DFT results

Crystal & Symmetry & Theory & Elastic stiffness c44 [GPa] & Poisson's ratio (Hill) \\
\hline
rhombohedral PdNi$_7$ & R$\bar{3}$m & PET-OMat-S (machine-learned potential) & 74.89 & 0.310 \\